KGe3AsP2 in Pmc21 by DFT-HSE06 → computed direct band gap 1.93 eV, computed energy gap including spin-orbit interaction 1.62 eV
Ti2Mn2IrPtAl2 in P-4m2 by DFT-r2SCAN → electronic density of states at the Fermi level N(E_F) 0.38 per eV per atom
manganese germanide (Mn5Ge2) in Ibam by DFT-r2SCAN → ΔE_f -0.17 eV atom⁻¹
NaBaInS3 in Cmcm by r2SCAN+rVV10 → average electron effective mass 0.45 mₑ
difluorochloronium hexafluoroarsenate in C2/c by r2SCAN+rVV10 → size of the Cl NMR quadrupolar coupling C_Q 150 MHz, maximum chlorine nuclear quadrupole resonance (NQR) frequency 75.9 MHz
silver zinc fluoride (Ag7ZnF12) in R-3 by DFT-r2SCAN → Ag 4d partial density of states at the Fermi level per eV per Ag atom 0.54, Zn 3d partial density of states at the Fermi level per eV per Zn atom 0.007, F 2p partial density of states at the Fermi level per eV per F atom 0.15
C13H11ClN2OPt in P-1 by r2SCAN+rVV10 → n(N 2p) per atom summed over filled states 3.3, DOS-weighted average of E − E_VBM over occupied N 2p states -6.36 eV, n(H 1s) per atom summed over filled states 0.7, DOS-weighted average of E − E_VBM over occupied H 1s states -6.21 eV, n(Pt 5d) per atom summed over filled states 8.3, DOS-weighted average of E − E_VBM over occupied Pt 5d states -2.42 eV
manganese(IV) carbonate in R-3 by DFT-HSE06 → computed direct band gap 3.24 eV
Fe2GeI8 in C2/m by r2SCAN+U+rVV10 → maximum spin moment within an atomic sphere 3.79 μ_B
Hf2Sb3Te in Cm by r2SCAN+rVV10 → absorption cross section per particle volume (C_abs/V) for a small sphere immersed in water, 400 to 700 nm 9.7 μm²/μm³, absorption cross section per particle volume (C_abs/V) for a small sphere immersed in water, 700 to 1350 nm 5.0 μm²/μm³
manganese silicide (Mn8Si) in Fmm2 by DFT-r2SCAN → ħω_p 3.17 eV, rms band velocity at the Fermi level 2.84 ×10⁵ m/s, product of electrical resistivity ρ and carrier mean free path λ 15.1 ×10⁻¹⁶ Ω m², lowest Drude plasma frequency 3.08 eV, largest principal value of ω_p 3.28 eV, resistivity–mean free path product along the best axis 14.5 ×10⁻¹⁶ Ω m²
Tm-Ru compound Tm5Ru2 in C2/c by DFT-r2SCAN → G 30.1 GPa, Young's modulus of elasticity 79.1 GPa, transverse contraction ratio 0.31, theoretical density 10.2 g/cc, bulk modulus of elasticity 69.7 GPa, universal anisotropy 0.44
Hf-Mn-In compound HfMnIn5 in P4/mmm by DFT-r2SCAN → electronic density of states at the Fermi level N(E_F) 0.35 per eV per atom
Li2Pd(SO4)2 in P-1 by DFT-r2SCAN → valence-band separation E_v1 − E_v2 0.26 eV
C10H14O3 in P21 by r2SCAN+rVV10 → n(C 2p) per atom summed over filled states 2.8, DOS-weighted average of E − E_VBM over occupied C 2p states -4.78 eV, n(H 1s) per atom summed over filled states 0.7, DOS-weighted average of E − E_VBM over occupied H 1s states -4.91 eV, n(O 2p) per atom summed over filled states 4.6, DOS-weighted average of E − E_VBM over occupied O 2p states -4.30 eV
ordered Ta0.25Nb0.75C in Cmmm by DFT-r2SCAN → ħω_p 7.01 eV, rms band velocity at the Fermi level 7.98 ×10⁵ m/s, product of electrical resistivity ρ and carrier mean free path λ 8.19 ×10⁻¹⁶ Ω m², lowest Drude plasma frequency 6.73 eV, largest principal value of ω_p 7.20 eV, resistivity–mean free path product along the best axis 7.86 ×10⁻¹⁶ Ω m²
Sc-Zr compound Sc7Zr2 in Cmcm by DFT-r2SCAN → site-projected magnetic moment of Zr 0.17 μ_B
Y-Pd-Al compound YPdAl4 in Cmcm by DFT-r2SCAN → volume per atom 18.2 Å³ per atom
thallium cobalt osmium oxide (TlCoOsO6) in P312 by r2SCAN+U → Os spin moment magnitude (with SOC) 0.39 μ_B, net μ_spin (SOC) 0.89 μB per formula unit
Ba2ZrF8 in Pnma by r2SCAN shifted to the HSE06 gap → photon energy hν at the 1 per micron onset of direct absorption 8.54 eV, computed excess of the optical onset over the energy gap 0.07 eV, photon energy hν at the 10 per micron onset of direct absorption 9.21 eV, α_dir(589 nm) 0.00 per μm, theoretical maximum power conversion efficiency of a 0.5 μm thick solar cell from direct absorption 0.0 %
sodium osmium oxide (Na5OsO6) in C2/m by DFT-r2SCAN → band gap pressure coefficient -4.7 meV/GPa, computed slope of E_g versus the natural logarithm of volume 0.31 eV, computed direct band gap deformation potential ∂E_g,dir/∂ln V 0.25 eV, logarithmic volume derivative of the magnetic moment 0.19, bulk modulus of elasticity 65.3 GPa
Cs3RbV2O7 in C2/m by r2SCAN shifted to the HSE06 gap → refractive index in the long-wavelength limit 1.78, electronic contribution to the dielectric constant 3.17, real refractive index (589 nm) 1.82, static electronic birefringence 0.090, optical birefringence at 589 nm 0.096, Abbe's number 32
Rb2MnS2 in Ibam by r2SCAN+rVV10 → bulk modulus B 28 GPa
Nb-Fe-Al compound NbFeAl in Imma by DFT-r2SCAN → ħω_p 2.02 eV, rms band velocity at the Fermi level 1.92 ×10⁵ m/s, product of electrical resistivity ρ and carrier mean free path λ 26.0 ×10⁻¹⁶ Ω m², lowest Drude plasma frequency 1.84 eV, largest principal value of ω_p 2.18 eV, resistivity–mean free path product along the best axis 23.4 ×10⁻¹⁶ Ω m²